First-principles data

Sc2LaBaO6 (Fm-3m, cubic) by hybrid DFT (HSE06) → N(E) within ~0.2 eV of E_F 0.549 states/eV per atom, modulus of rigidity (Hill average) 71.75 GPa, E_VRH 185.5 GPa, elastic stiffness c11 270.6 GPa, elastic stiffness c12 88.34 GPa, elastic stiffness c44 61.11 GPa
nickel orthogermanate (Fd-3m, cubic), -1% biaxial strain parallel to (001) by hybrid DFT (HSE06) → lowest q = 0 optical phonon frequency ν_opt (minus sign if imaginary) 166.0 cm^-1